formula, symmetry, system, method, remark, result
Ag₂Sb, "P4/nmm, no. 129", -, PET-OMat-S (machine-learned potential), -, ΔEf 0.02 eV per atom
Zn₂NBr, -, nanosheet, r2SCAN+D3(BJ), doubtful, E_vac − E_CBM 3.45 eV